We ran r²SCAN+rVV10 with HSE06 band edges on P42/mnm RuO2(101) deposited on P-3m1 La2O3(0001) (remark: this method failed a lab check: a barrier's change between two metals on one substrate) and found that its Schottky barrier to the conduction band is 3.02 eV and its Schottky barrier to the valence band is 2.26 eV. We ran r²SCAN+rVV10 with HSE06 band edges on a vertical CH/phosphorene heterostructure of monolayers (remark: this method failed a lab check: barrier for holes) and found that its hole barrier from phosphorene into CH is 0.0286 eV. We ran r²SCAN+rVV10 on Im-3m K(110) on F-43m InP(110) (remark: this method failed a lab check: work of separation) and found that its separation work is 0.833 J/m2. When a vertical MoS2/WSSe heterostructure of monolayers is calculated with HSE06 with r²SCAN's spin-orbit shift, the calculated bandgap of WSSe is 1.90 eV and the calculated bandgap of MoS2 is 2.07 eV. When the I-42d CuAlS2(110)/Cmcm Ta3N5(001) interface is calculated with r²SCAN+rVV10, the separation work is 1.71 J/m2, the d_min (film–substrate) is 1.87 Å and the dipole-induced potential shift at the interface is 1.85 eV. When R-3m KHoS2(0001) on an I-42d AgGaSe2(101) substrate is calculated with r²SCAN+rVV10 with HSE06 band edges (remark: 4f levels left out), the hole barrier from KHoS2 into AgGaSe2 is 1.31 eV and the electron barrier from AgGaSe2 into KHoS2 is 3.10 eV. We ran r²SCAN+rVV10 on the Pm-3m LaPd3(110)/Pm-3m TmAu(110) interface and found that its separation work is 3.25 J/m2, its d_min (film–substrate) is 2.60 Å and its contact potential difference is 0.561 eV. When Fm-3m GdSb(100) deposited on Pnnm OsAs2(101) is calculated with r²SCAN+rVV10 with HSE06 band edges (remark: this method failed a lab check: a barrier's change between two metals on one substrate; 4f levels left out), the Schottky barrier to the conduction band is 0.640 eV and the Schottky barrier to the valence band is 0.614 eV. We ran r²SCAN+rVV10 on V(110) on an Y2SiO5(001) substrate and found that its interfacial distance is 1.45 Å. When the Fm-3m CaO(100)/P63/mmc LiNbO2(0001) interface is calculated with r²SCAN+rVV10, the separation work is 1.38 J/m2, the d_min (film–substrate) is 1.76 Å and the dipole-induced potential shift at the interface is 0.832 eV. When the Cmcm FeAl6(111)/Pm-3m Na3OCl(100) interface, lattice match 2 is calculated with r²SCAN+rVV10 (remark: this method failed a lab check: work of separation), the separation work is 1.49 J/m2. When the interface of InP0.9375As0.0625 with MgTe0.0625Se0.9375 grown on InP(110) is calculated with HSE06 + SOC (remark: this method failed a lab check: barrier for electrons), the electron barrier from InP0.9375As0.0625 into MgTe0.0625Se0.9375 is 0.781 eV. We ran r²SCAN+rVV10 with HSE06 band edges on PtSeS on ZrSeS and found that its electron barrier from ZrSeS into PtSeS is 0.268 eV. We ran r²SCAN+rVV10 with HSE06 band edges on a vertical LaOI/GaTe heterostructure of monolayers and found that its electron barrier from GaTe into LaOI is 1.02 eV. We ran r²SCAN+rVV10 with HSE06 band edges on P6/mmm ScB2(10-11) deposited on Ia-3d Y3Al5O12(110) (remark: this method failed a lab check: a barrier's change between two metals on one substrate) and found that its Schottky barrier to the conduction band is 1.63 eV and its Schottky barrier to the valence band is 4.62 eV. We ran r²SCAN+rVV10 on P63/mmc Ti2InN(0001) on R-3m Bi2Se3(0001) and found that its d_min (film–substrate) is 2.49 Å and its dipole-induced potential shift at the interface is -1.09 eV.